Computed values

B-substituted wurtzite AlN (4.17% cation-site substitution), (0001) film at -2% biaxial strain, one quasi-random Al46B2N48 cell, lowest unconstrained path found for polarization reversal in 48 formula units; r2SCAN+rVV10 (remark: not checked against measurements); barrier height for polarization switching: 95.0 meV per formula unit
Al₀.₇₅Sc₀.₂₅N (wurtzite), Ti content 12.5% of cation sites, compensating cation vacancies 4.17% of cation sites, stress-free, one quasi-random Al28Sc12Ti6N48 cell, lowest unconstrained path found for polarization reversal in 48 formula units; r2SCAN+rVV10 (remark: not checked against measurements; the saddle is unconfirmed); barrier height for polarization switching: 25.7 meV per formula unit
polar o-HfO₂ co-doped with cation-site Ta (12.5%) and anion-site N (6.25%), stress-free, one quasi-random Hf28Ta4O60N4 cell, uniform polarization reversal through the tetragonal structure; DFT-r2SCAN (remark: not checked against measurements; the tetragonal structure is distorted); barrier height for polarization switching: 74.4 meV per formula unit; total energy change on polarization reversal with the dopant configuration frozen: -0.5 meV per formula unit; half the switched polarization along c: 52.6 μC cm⁻²
polar orthorhombic (Pca21) HfO₂ with Ti on 6.25% of the cation sites, (001) film at -1% biaxial strain, one quasi-random Hf30Ti2O64 cell, uniform polarization reversal through the tetragonal structure; r2SCAN+rVV10 (remark: not checked against measurements); barrier height for polarization switching: 90.2 meV per formula unit; total energy change on polarization reversal with the dopant configuration frozen: 2.0 meV per formula unit; half the switched polarization along c: 58.0 μC cm⁻²
polar orthorhombic (Pca21) Hf₀.₅Zr₀.₅O₂, (001) film at -2% biaxial strain, one quasi-random Hf16Zr16O64 cell, uniform polarization reversal with oxygen crossing the cation planes, through Pbcm; r2SCAN+rVV10 (remark: not checked against measurements); barrier height for polarization switching: 143.3 meV per formula unit; half the switched polarization along c: 65.6 μC cm⁻²
polar o-Hf₀.₅Zr₀.₅O₂ co-doped with cation-site Sc (6.25%) and anion-site F (3.12%), stress-free, one quasi-random Hf15Zr15Sc2O62F2 cell, lowest unconstrained path found for polarization reversal in 32 formula units; DFT (LDA) (remark: not checked against measurements); barrier height for polarization switching: 49.1 meV per formula unit
layer-ordered wurtzite GaN with Sc on 16.7% of cation sites, all in every second (0001) cation layer, stress-free, Ga40Sc8N48 cell, lowest unconstrained path found for polarization reversal in 48 formula units; HSE06 on r2SCAN+rVV10 geometries (remark: not checked against measurements); barrier height for polarization switching: 93.1 meV per formula unit
polar orthorhombic (Pca21) ZrO₂ with Ti on 6.25% of the cation sites, (001) film at -3% biaxial strain, one quasi-random Zr30Ti2O64 cell, uniform polarization reversal through the tetragonal structure; HSE06 on r2SCAN+rVV10 geometries (remark: not checked against measurements); barrier height for polarization switching: 49.2 meV per formula unit
Gd-substituted wurtzite GaN (16.7% cation-site substitution), (0001) film at +2% biaxial strain, one quasi-random Ga40Gd8N48 cell, uniform polarization reversal through the layered hexagonal structure; r2SCAN+rVV10 (remark: not checked against measurements); barrier height for polarization switching: 376.3 meV per formula unit; total energy change on polarization reversal with the dopant configuration frozen: 2.4 meV per formula unit
Ga-substituted wurtzite Al₀.₆₇Sc₀.₃₃N (16.7% cation-site substitution), (0001) film at 0% biaxial strain, one quasi-random Al24Sc16Ga8N48 cell, lowest unconstrained path found for polarization reversal in 48 formula units; DFT-PBEsol (remark: not checked against measurements); barrier height for polarization switching: 68.5 meV per formula unit
HfO₂ (polar orthorhombic, No. 29) doped with In and Nb on 12.5% and 12.5% of the cation sites respectively, stress-free, one quasi-random Hf24In4Nb4O64 cell, uniform polarization reversal with oxygen crossing the cation planes, through Pbcm; r2SCAN+rVV10 (remark: not checked against measurements); barrier height for polarization switching: 146.9 meV per formula unit; total energy change on polarization reversal with the dopant configuration frozen: 2.7 meV per formula unit; half the switched polarization along c: 68.1 μC cm⁻²
Sc-substituted wurtzite AlN (33.3% cation-site substitution), (0001) film at +2% biaxial strain, one quasi-random Al32Sc16N48 cell, uniform polarization reversal through the layered hexagonal structure; DFT-PBEsol (remark: not checked against measurements); barrier height for polarization switching: 76.2 meV per formula unit; total energy change on polarization reversal with the dopant configuration frozen: 1.3 meV per formula unit
polar o-phase HfO₂ with Zr replacing 50% of the cations plane by plane, in adjacent cation planes normal to its b axis, stress-free, Hf16Zr16O64 cell, uniform polarization reversal with the polar and spacer layers swapping roles; HSE06 on r2SCAN+rVV10 geometries (remark: not checked against measurements; may be too low, as this method's own top may lie elsewhere; another path to the same state is lower); barrier height for polarization switching: 50.3 meV per formula unit
polar orthorhombic (Pca21) Hf0.5Zr0.5O2 with La on 6.25% of the cation sites and compensating vacancies on 1.56% of the O sites, (001) film at 0% biaxial strain, one quasi-random Hf15Zr15La2O63 cell, uniform polarization reversal through the tetragonal structure; DFT-PBEsol (remark: not checked against measurements; the tetragonal structure is distorted); barrier height for polarization switching: 51.6 meV per formula unit; total energy change on polarization reversal with the dopant configuration frozen: 37.5 meV per formula unit; half the switched polarization along c: 47.1 μC cm⁻²
Lu-substituted wurtzite AlN (41.7% cation-site substitution), stress-free, one quasi-random Al28Lu20N48 cell, uniform polarization reversal through the layered hexagonal structure; DFT (LDA) (remark: not checked against measurements); barrier height for polarization switching: 93.8 meV per formula unit; total energy change on polarization reversal with the dopant configuration frozen: -5.7 meV per formula unit; half the switched polarization along c: 102.8 μC cm⁻²
polar o-Hf₀.₅Zr₀.₅O₂ co-doped with cation-site La (12.5%) and anion-site F (6.25%), stress-free, one quasi-random Hf14Zr14La4O60F4 cell, uniform polarization reversal through the tetragonal structure; DFT (LDA) (remark: not checked against measurements; the tetragonal structure is distorted); barrier height for polarization switching: 43.3 meV per formula unit; total energy change on polarization reversal with the dopant configuration frozen: 31.0 meV per formula unit; half the switched polarization along c: 42.6 μC cm⁻²
polar orthorhombic (Pca21) HfO₂ with Sr on 3.12% of the cation sites and compensating vacancies on 1.56% of the O sites, (111) film at -2% biaxial strain, one quasi-random Hf31SrO63 cell, uniform polarization reversal with the polar and spacer layers swapping roles; DFT (LDA) (remark: not checked against measurements); barrier height for polarization switching: 64.6 meV per formula unit; total energy change on polarization reversal with the dopant configuration frozen: 36.7 meV per formula unit; half the switched polarization along c: 55.0 μC cm⁻²
polar orthorhombic (Pca21) ZrO₂, (001) film at +1% biaxial strain, uniform polarization reversal with the polar and spacer layers swapping roles; DFT-r2SCAN (remark: not checked against measurements); barrier height for polarization switching: 40.5 meV per formula unit; half the switched polarization along c: 47.6 μC cm⁻²
polar orthorhombic (Pca21) HfO₂ with Ca on 3.12% of the cation sites and compensating vacancies on 1.56% of the O sites, (001) film at -3% biaxial strain, one quasi-random Hf31CaO63 cell, uniform polarization reversal with oxygen crossing the cation planes, through Pbcm; DFT-r2SCAN (remark: not checked against measurements); barrier height for polarization switching: 137.1 meV per formula unit; total energy change on polarization reversal with the dopant configuration frozen: -0.1 meV per formula unit; half the switched polarization along c: 65.8 μC cm⁻²
ZrO₂ (polar orthorhombic, No. 29) doped with Y and Ta on 6.25% and 6.25% of the cation sites respectively, (001) film at -2% biaxial strain, one quasi-random Zr28Y2Ta2O64 cell, uniform polarization reversal with the polar and spacer layers swapping roles; DFT (LDA) (remark: not checked against measurements); barrier height for polarization switching: 33.1 meV per formula unit; total energy change on polarization reversal with the dopant configuration frozen: -1.7 meV per formula unit; half the switched polarization along c: 61.2 μC cm⁻²
wurtzite AlN alloyed with Zn and Zr at 4.17% and 4.17% of the cation sites, respectively, stress-free, one quasi-random Al44Zn2Zr2N48 cell, uniform polarization reversal through the layered hexagonal structure; r2SCAN+rVV10 (remark: not checked against measurements); barrier height for polarization switching: 208.8 meV per formula unit; total energy change on polarization reversal with the dopant configuration frozen: 2.8 meV per formula unit; half the switched polarization along c: 131.1 μC cm⁻²
polar orthorhombic (Pca21) ZrO₂ with Ce on 12.5% of the cation sites, stress-free, one quasi-random Zr28Ce4O64 cell, uniform polarization reversal with oxygen crossing the cation planes, through Pbcm; r2SCAN+rVV10 (remark: not checked against measurements); barrier height for polarization switching: 129.2 meV per formula unit; total energy change on polarization reversal with the dopant configuration frozen: -0.2 meV per formula unit; half the switched polarization along c: 70.7 μC cm⁻²
polar orthorhombic (Pca21) HfO2, (001) film at +2% biaxial strain, uniform polarization reversal with oxygen crossing the cation planes, through Pbcm; DFT-PBEsol (remark: not checked against measurements); barrier height for polarization switching: 171.2 meV per formula unit; half the switched polarization along c: 70.3 μC cm⁻²
Yb-substituted wurtzite AlN (25% cation-site substitution), stress-free, one quasi-random Al36Yb12N48 cell, uniform polarization reversal through the layered hexagonal structure; DFT-PBEsol (remark: not checked against measurements); barrier height for polarization switching: 164.4 meV per formula unit; total energy change on polarization reversal with the dopant configuration frozen: 7.8 meV per formula unit; half the switched polarization along c: 113.0 μC cm⁻²